r2SCAN with half a core hole predicts that an O atom (neighbours Ga at 1.84 Å (which has 4 O), In at 2.10 Å (4 O), In at 2.15 Å (6 O); 2.65 Å from the defect) at an O vacancy (charge 0; the missing O was bonded to 1 In, 1 Ga and 2 Zn; nearest metals Zn at 2.1 Å, Ga at 2.2 Å, In at 2.3 Å, Zn at 2.4 Å and Zn at 3.0 Å) in amorphous InGaZnO4 of low density (4.75 g/cm³) (1 eV broadening, energy scale calibrated to ZnO's measured peak) (remark: such values missed their lab check; a learned potential made the glass) has a photon energy at which the O K-edge absorption cross section first reaches 0.25 Mb of 531.88 eV, an E_centroid (O K-edge XAS, 528–548 eV) of 538.74 eV, an O K-edge XANES peak energy (peak 1 of 3) of 533.2 eV, an O K-edge XAS peak position (peak 2 of 3) of 537.1 eV and an oxygen K-edge NEXAFS peak position (3rd peak out of 3) of 541.1 eV.
r2SCAN with half a core hole gives an O atom (neighbours Ga at 1.84 Å (which has 4 O), Ga at 1.87 Å (4 O), Zn at 2.01 Å (5 O)) in amorphous 1:3:6 indium-gallium-zinc oxide (defect-free, melt-quenched sample 1, broadened by 1 eV, energy scale aligned to the experimental peak of ZnO) (remark: such values missed their lab check; a learned potential made the glass) a photon energy at which the O K-edge absorption cross section first reaches 0.25 Mb of 532.30 eV, an E_centroid (O K-edge XAS, 528–548 eV) of 539.20 eV, an O K-edge XANES peak energy (peak 1 of 3) of 535.0 eV, an O K-edge XAS peak position (peak 2 of 3) of 537.5 eV and an oxygen K-edge NEXAFS peak position (3rd peak out of 3) of 542.9 eV.
r2SCAN with half a core hole predicts that an O atom (neighbours Ga at 1.89 Å (which has 4 O), Ga at 2.11 Å (5 O), In at 2.16 Å (5 O), Zn at 2.17 Å (4 O); 1.68 Å from the defect) at an O vacancy (charge +2; the missing O was bonded to 1 In, 1 Ga and 1 Zn; nearest metals Zn at 2.0 Å, Ga at 2.5 Å, In at 2.5 Å, Zn at 3.2 Å and Ga at 3.6 Å) in amorphous 4:2:3 indium-gallium-zinc oxide (1 eV broadening applied, energy calibrant: measured ZnO peak) (remark: such values missed their lab check; a learned potential made the glass) has a photon energy at which the O K-edge absorption cross section first reaches 0.25 Mb of 532.59 eV, an E_centroid (O K-edge XAS, 528–548 eV) of 538.63 eV, an O K-edge XANES peak energy (peak 1 of 3) of 534.6 eV, an O K-edge XAS peak position (peak 2 of 3) of 537.5 eV and an oxygen K-edge NEXAFS peak position (3rd peak out of 3) of 546.4 eV.
LAK with a full core hole on r2SCAN geometries predicts that an O atom (neighbours Zn at 2.02 Å (which has 4 O), Zn at 2.04 Å (4 O), In at 2.18 Å (5 O), In at 2.21 Å (6 O)) in amorphous 5:1:3 indium-gallium-zinc oxide (defect-free, melt-quenched sample 3, broadened by 1 eV, energy scale aligned to the experimental peak of ZnO) (remark: such values missed their lab check; a learned potential made the glass) has a photon energy at which the O K-edge absorption cross section first reaches 0.25 Mb of 531.48 eV, an E_centroid (O K-edge XAS, 528–548 eV) of 538.41 eV, an O K-edge XANES peak energy (peak 1 of 5) of 532.7 eV, an O K-edge XAS peak position (peak 2 of 5) of 535.6 eV, an oxygen K-edge NEXAFS peak position (3rd peak out of 5) of 539.1 eV and an energy of the 4th of 5 peaks in the oxygen K-edge X-ray absorption spectrum of 543.5 eV.
r2SCAN with half a core hole predicts that a hydroxyl's O at interstitial H (charge +1) in a-In2O3 (remark: such values missed their lab check; a learned potential made the glass; some sites aren't minima in HSE06; some sites include a lasting rearrangement of the glass) has an O K-edge XAS onset energy averaged over 16 sites (at a cross section of 0.25 Mb, broadened by 1 eV, aligned to the experimental ZnO peak) of 533.15 eV, a min E_onset of the O K edge (16 sites, σ_abs = 0.25 Mb, broadening 1 eV, aligned to exp. ZnO peak) of 532.44 eV, an O K-edge onset (σ = 0.25 Mb, 1 eV broadening, calibrated to expt. ZnO peak, max. of 16 sites) of 533.97 eV, a spread (1 s.d.) of the X-ray absorption onset at the oxygen K edge among 16 sites of 0.43 eV, a mean O K-edge absorption onset over the 4 sites bonded to 2 In (cross-section threshold 0.25 Mb, 1 eV broadening, calibrated to the measured ZnO peak) of 532.72 eV and a mean O K-edge absorption onset over the 11 sites bonded to 3 In (cross-section threshold 0.25 Mb, 1 eV broadening, calibrated to the measured ZnO peak) of 533.29 eV.
LAK with a full core hole on r2SCAN geometries predicts that the mean spectrum of 8 random O atoms in amorphous In-Zn-O with In:Zn = 1:1 (defect-free, melt-quenched sample 2, broadened by 1 eV, energy scale aligned to the experimental peak of ZnO) (remark: such values missed their lab check; a learned potential made the glass) has a photon energy at which the O K-edge absorption cross section first reaches 0.25 Mb of 531.22 eV, an E_centroid (O K-edge XAS, 528–548 eV) of 538.12 eV, an O K-edge XANES peak energy (peak 1 of 2) of 533.3 eV and an O K-edge XAS peak position (peak 2 of 2) of 537.3 eV.
r2SCAN with a full core hole predicts that the mean spectrum of 32 random O atoms in amorphous In-Ga-Zn oxide (In:Ga:Zn = 1:3:2) (defect-free, 1 eV broadening, energy scale calibrated to ZnO's measured peak) (remark: such values missed their lab check; a learned potential made the glass) has a photon energy at which the O K-edge absorption cross section first reaches 0.25 Mb of 532.24 eV, an E_centroid (O K-edge XAS, 528–548 eV) of 538.67 eV and an O K-edge absorption peak energy (single peak) of 534.7 eV.
r2SCAN with half a core hole gives an O atom (neighbours In at 2.09 Å (which has 5 O), In at 2.17 Å (5 O), In at 2.19 Å (5 O); 2.44 Å from the defect) at an O vacancy (charge +2; the missing O was bonded to 4 In; nearest metals In at 2.3 Å, In at 2.4 Å, In at 2.5 Å, In at 2.6 Å and In at 3.6 Å) in amorphous 3:1:1 indium-gallium-zinc oxide (1 eV broadening applied, energy calibrant: measured ZnO peak) (remark: such values missed their lab check; a learned potential made the glass) a photon energy at which the O K-edge absorption cross section first reaches 0.25 Mb of 530.73 eV, an E_centroid (O K-edge XAS, 528–548 eV) of 537.78 eV, an O K-edge XANES peak energy (peak 1 of 3) of 533.3 eV, an O K-edge XAS peak position (peak 2 of 3) of 536.6 eV and an oxygen K-edge NEXAFS peak position (3rd peak out of 3) of 544.7 eV.
r2SCAN with half a core hole gives an O atom (neighbours Ga at 1.84 Å (which has 5 O), Ga at 1.93 Å (6 O), Ga at 2.12 Å (5 O), Ga at 2.15 Å (5 O)) in a-Ga2O3 (defect-free, melt-quenched sample 1, broadened by 1 eV, energy scale aligned to the experimental peak of ZnO) (remark: such values missed their lab check; a learned potential made the glass) a photon energy at which the O K-edge absorption cross section first reaches 0.25 Mb of 533.07 eV, an E_centroid (O K-edge XAS, 528–548 eV) of 539.46 eV, an O K-edge XANES peak energy (peak 1 of 3) of 536.2 eV, an O K-edge XAS peak position (peak 2 of 3) of 538.8 eV and an oxygen K-edge NEXAFS peak position (3rd peak out of 3) of 540.4 eV.
r2SCAN with half a core hole predicts that an O atom (neighbours Zn at 1.94 Å (which has 4 O), Ga at 1.98 Å (4 O), In at 2.24 Å (5 O), In at 2.32 Å (6 O); 2.32 Å from the defect) at an O vacancy (charge +2; the missing O was bonded to 2 Ga and 1 Zn; nearest metals Ga at 2.1 Å, Zn at 2.4 Å, Zn at 3.1 Å, Ga at 3.2 Å and Zn at 3.5 Å) in amorphous 1:1:2 indium-gallium-zinc oxide (1 eV broadening applied, energy calibrant: measured ZnO peak) (remark: such values missed their lab check; a learned potential made the glass) has a photon energy at which the O K-edge absorption cross section first reaches 0.25 Mb of 532.05 eV, an E_centroid (O K-edge XAS, 528–548 eV) of 538.48 eV, an O K-edge XANES peak energy (peak 1 of 2) of 533.7 eV and an O K-edge XAS peak position (peak 2 of 2) of 539.7 eV.
r2SCAN with half a core hole predicts that an O atom (neighbours Ga at 1.91 Å (which has 4 O), Zn at 1.97 Å (5 O), Zn at 2.05 Å (4 O), Zn at 2.10 Å (4 O)) in amorphous 1:2:1 indium-gallium-zinc oxide (defect-free, melt-quenched sample 2, broadened by 1 eV, energy scale aligned to the experimental peak of ZnO) (remark: such values missed their lab check; a learned potential made the glass) has a photon energy at which the O K-edge absorption cross section first reaches 0.25 Mb of 532.59 eV, an E_centroid (O K-edge XAS, 528–548 eV) of 538.94 eV, an O K-edge XANES peak energy (peak 1 of 3) of 534.8 eV, an O K-edge XAS peak position (peak 2 of 3) of 538.3 eV and an oxygen K-edge NEXAFS peak position (3rd peak out of 3) of 544.7 eV.
LAK with a full core hole on r2SCAN geometries predicts that an O atom (neighbours Ga at 1.95 Å (which has 5 O), In at 2.08 Å (5 O), In at 2.27 Å (6 O), In at 2.39 Å (6 O)) in amorphous In-Ga-O with In:Ga = 1:1 (defect-free, melt-quenched sample 2, broadened by 1 eV, energy scale aligned to the experimental peak of ZnO) (remark: such values missed their lab check; a learned potential made the glass) has a photon energy at which the O K-edge absorption cross section first reaches 0.25 Mb of 531.95 eV, an E_centroid (O K-edge XAS, 528–548 eV) of 538.09 eV, an O K-edge XANES peak energy (peak 1 of 3) of 534.7 eV, an O K-edge XAS peak position (peak 2 of 3) of 537.9 eV and an oxygen K-edge NEXAFS peak position (3rd peak out of 3) of 540.5 eV.
LAK with a full core hole on r2SCAN geometries gives an O atom (neighbours Zn at 1.96 Å (which has 4 O), Zn at 1.98 Å (4 O), Zn at 2.00 Å (4 O), Zn at 2.00 Å (4 O)) in amorphous In-Zn oxide (In:Zn = 1:3) (defect-free, quenched sample 4, 1 eV broadening, energy scale calibrated to ZnO's measured peak) (remark: such values missed their lab check; a learned potential made the glass) a photon energy at which the O K-edge absorption cross section first reaches 0.25 Mb of 532.22 eV, an E_centroid (O K-edge XAS, 528–548 eV) of 538.51 eV, an O K-edge XANES peak energy (peak 1 of 4) of 535.0 eV, an O K-edge XAS peak position (peak 2 of 4) of 540.9 eV, an oxygen K-edge NEXAFS peak position (3rd peak out of 4) of 543.7 eV and an energy of the 4th of 4 peaks in the oxygen K-edge X-ray absorption spectrum of 547.1 eV.
LAK with a full core hole on r2SCAN geometries gives an O atom (neighbours In at 2.09 Å (which has 5 O), In at 2.16 Å (6 O), In at 2.19 Å (6 O); 3.59 Å from the defect) at an O vacancy (charge +2; the missing O was bonded to 2 In and 1 Ga; nearest metals Ga at 2.4 Å, In at 2.6 Å, Ga at 3.2 Å, In at 3.3 Å and Zn at 3.4 Å) in amorphous 3:1:2 indium-gallium-zinc oxide (1 eV broadening applied, energy calibrant: measured ZnO peak) (remark: such values missed their lab check; a learned potential made the glass) a photon energy at which the O K-edge absorption cross section first reaches 0.25 Mb of 530.97 eV, an E_centroid (O K-edge XAS, 528–548 eV) of 537.77 eV, an O K-edge XANES peak energy (peak 1 of 2) of 533.5 eV and an O K-edge XAS peak position (peak 2 of 2) of 538.5 eV.
LAK with a full core hole on r2SCAN geometries predicts that an O atom (neighbours Ga at 1.90 Å (which has 5 O), In at 2.12 Å (5 O), In at 2.17 Å (5 O), In at 2.35 Å (5 O); 3.16 Å from the defect) at an O vacancy (charge +2; the missing O was bonded to 2 In and 2 Zn; nearest metals In at 2.0 Å, Zn at 2.4 Å, In at 2.7 Å, Zn at 2.8 Å and In at 3.4 Å) in amorphous In-Ga-Zn oxide (In:Ga:Zn = 4:1:1) (1 eV broadening, energy scale calibrated to ZnO's measured peak) (remark: such values missed their lab check; a learned potential made the glass; includes a lasting rearrangement of the glass) has a photon energy at which the O K-edge absorption cross section first reaches 0.25 Mb of 531.73 eV, an E_centroid (O K-edge XAS, 528–548 eV) of 538.48 eV, an O K-edge XANES peak energy (peak 1 of 3) of 534.3 eV, an O K-edge XAS peak position (peak 2 of 3) of 536.5 eV and an oxygen K-edge NEXAFS peak position (3rd peak out of 3) of 540.9 eV.
r2SCAN with a full core hole predicts that the O atom (of those within 4 Å) whose 1s level changes most at an O vacancy (charge +2) in amorphous In-Ga-O with In:Ga = 3:1 (remark: such values missed their lab check; a learned potential made the glass; some sites include a lasting rearrangement of the glass) has a mean O K-edge absorption onset over the 4 sites bonded to 4 In (cross-section threshold 0.25 Mb, 1 eV broadening, calibrated to the measured ZnO peak) of 531.21 eV, a site-averaged O K-edge XANES centroid (16 sites, range 528–548 eV, broadening 1 eV, aligned to the experimental ZnO peak) of 538.35 eV, an O K-edge absorption centroid (528–548 eV, 1 eV broadening, calibrated to the measured ZnO peak, minimum over 16 sites) of 537.72 eV, an O K-edge XANES centroid energy (max. of 16 sites, range 528–548 eV, broadening 1 eV, calibrated to the expt. ZnO peak) of 538.77 eV, a 1σ width of the distribution of O K-edge spectral centroids over 16 absorbing sites of 0.23 eV and a centroid of the O K-edge X-ray absorption spectrum from 528 to 548 eV, broadened by 1 eV, aligned to the experimental peak of ZnO and averaged over the 5 O sites coordinated by 2 In and 1 Ga of 538.36 eV.
r2SCAN with half a core hole predicts that an O atom (neighbours Zn at 1.86 Å (which has 3 O), In at 2.19 Å (5 O), In at 2.28 Å (5 O), In at 2.47 Å (6 O); 3.86 Å from the defect) at an O vacancy (charge 0; the missing O was bonded to 3 In and 1 Ga; nearest metals In at 1.5 Å, In at 1.9 Å, Ga at 2.4 Å, In at 2.8 Å and Zn at 3.2 Å) in amorphous In-Ga-Zn oxide (In:Ga:Zn = 2:1:1) (1 eV broadening, energy scale calibrated to ZnO's measured peak) (remark: such values missed their lab check; a learned potential made the glass; includes a lasting rearrangement of the glass) has a photon energy at which the O K-edge absorption cross section first reaches 0.25 Mb of 531.37 eV, an E_centroid (O K-edge XAS, 528–548 eV) of 538.15 eV, an O K-edge XANES peak energy (peak 1 of 2) of 533.7 eV and an O K-edge XAS peak position (peak 2 of 2) of 536.3 eV.
LAK with a full core hole on r2SCAN geometries gives a random O atom in amorphous In-Ga-Zn oxide (In:Ga:Zn = 5:1:6) (defect-free) (remark: such values missed their lab check; a learned potential made the glass) an O K-edge XAS onset energy averaged over 32 sites (at a cross section of 0.25 Mb, broadened by 1 eV, aligned to the experimental ZnO peak) of 531.68 eV, a min E_onset of the O K edge (32 sites, σ_abs = 0.25 Mb, broadening 1 eV, aligned to exp. ZnO peak) of 530.96 eV, an O K-edge onset (σ = 0.25 Mb, 1 eV broadening, calibrated to expt. ZnO peak, max. of 32 sites) of 532.51 eV, a spread (1 s.d.) of the X-ray absorption onset at the oxygen K edge among 32 sites of 0.38 eV, an O K-edge absorption onset averaged over the 5 sites bonded to 2 In and 2 Zn (0.25 Mb threshold, 1 eV broadening, calibrated to the measured ZnO peak) of 531.38 eV and an O K-edge absorption onset averaged over the 5 sites bonded to 3 In and 1 Zn (0.25 Mb threshold, 1 eV broadening, calibrated to the measured ZnO peak) of 531.60 eV.
r2SCAN with a full core hole predicts that the mean spectrum of 8 random O atoms in amorphous In-Ga-Zn oxide (In:Ga:Zn = 2:2:1) (defect-free, quenched sample 2, 1 eV broadening, energy scale calibrated to ZnO's measured peak) (remark: such values missed their lab check; a learned potential made the glass) has a photon energy at which the O K-edge absorption cross section first reaches 0.25 Mb of 531.74 eV, an E_centroid (O K-edge XAS, 528–548 eV) of 538.35 eV, an O K-edge XANES peak energy (peak 1 of 2) of 533.9 eV and an O K-edge XAS peak position (peak 2 of 2) of 535.7 eV.